Computed values

When Sb substituting for Se in MgZn3Se4 [P-43m] (1 in 16) is calculated with EV93, the computed largest gap near E_F is 1.659 eV and the computed highest occupied to lowest unoccupied eigenvalue gap is 0.000 eV.
We ran revPBE0 on Al2SiO5 [Pnnm] and found that its computed largest gap near E_F is 7.748 eV and its computed highest occupied to lowest unoccupied eigenvalue gap is 7.748 eV. In the lab, Al2SiO5 (Pnnm) shows a band gap of 9.2 eV (andalusite, 300 K, normal-incidence specular reflectance).
When Co on the Ti site in monoclinic TiS₃ [No. 11] (Co doping level: 25%) is calculated with HISS, the computed largest gap near E_F is 0.765 eV, the computed highest occupied to lowest unoccupied eigenvalue gap is 0.765 eV, the net magnetic moment of the simulation cell (spin only) is 1 μ_B and the largest atomic spin magnetic moment is 1.762 μ_B. In the lab, undoped TiS3 (P21/m) shows a band gap of 1.3 eV.
When a neutral vacant Zn site (site 3 of 7) in monoclinic Zn₇S₅Te₂ [No. 8] (28-atom supercell) is calculated with r²SCAN+D4 (remark: doubtful: the moment doesn't fit the electron count, so bands are partly filled on this k-mesh), the computed largest gap near E_F is 1.682 eV and the computed highest occupied to lowest unoccupied eigenvalue gap is 0.000 eV.
We ran HSE06 on In on the Cu site in chalcopyrite CuBSe₂ [No. 122] (1 in every 10 substituted) and found that its computed largest gap near E_F is 1.254 eV and its computed highest occupied to lowest unoccupied eigenvalue gap is 0.840 eV.
We ran HSE06 on Nb on the Pt site (site 1 of 2) in a sheet of HfTiPt₂Se₈ (1 in every 4 substituted) and found that its computed largest gap near E_F is 1.034 eV, its computed highest occupied to lowest unoccupied eigenvalue gap is 1.034 eV, its net magnetic moment of the simulation cell (spin only) is 1 μ_B and its largest atomic spin magnetic moment is 0.477 μ_B.
We ran HSE06 on Zn substituting for Cd in Ba2CdH6 [I4/mmm] (1 in 5) and found that its computed largest gap near E_F is 2.432 eV and its computed highest occupied to lowest unoccupied eigenvalue gap is 2.432 eV.
When Sr on the Ca site in trigonal Ca₂Bi₂Se₅ [No. 164] (1 in every 8 substituted) is calculated with DD-RSH-CAM, the computed largest gap near E_F is 1.536 eV and the computed highest occupied to lowest unoccupied eigenvalue gap is 1.536 eV.
We ran HSEsol on H on the O site (next to 4 La) in cubic La₂Zr₂O₇ [No. 227] (1 in every 28 substituted) and found that its computed largest gap near E_F is 3.515 eV, its computed highest occupied to lowest unoccupied eigenvalue gap is 1.398 eV, its net magnetic moment of the simulation cell (spin only) is 1 μ_B and its largest atomic spin magnetic moment is 0.062 μ_B.
We ran HSE06 on rhombohedral PdBi₂MnO₆ [No. 146] (remark: not the ground state) and found that its computed largest gap near E_F is 1.501 eV, its computed highest occupied to lowest unoccupied eigenvalue gap is 1.501 eV and its largest atomic spin magnetic moment is 2.965 μ_B.
We ran PBEsol+D3 on Te on the As site (site 5 of 6) in triclinic Ga₂AlB₃As₆ [No. 1] (1 in every 24 substituted) and found that its computed largest gap near E_F is 0.276 eV and its computed highest occupied to lowest unoccupied eigenvalue gap is 0.000 eV.
When Be on the Si site in trigonal Mg₂SiO₄ [No. 164] (1 in every 6 substituted) is calculated with HSE06 (remark: doubtful: the run may have ended in a false, metastable or unconverged electronic or spin state), the computed largest gap near E_F is 4.604 eV, the computed highest occupied to lowest unoccupied eigenvalue gap is 0.000 eV and the largest atomic spin magnetic moment is 0.536 μ_B. Experiment gives undoped Mg2SiO4 (forsterite, Pnma) a band gap of 8.8 eV (298 K, approximate value).